Calculated properties

| Formula | Symmetry | Method | Enthalpy of formation [eV atom⁻¹] |
|---|---|---|---|
| Cu3PSe4 | P-43m | DFT (r2SCAN) | -0.18 |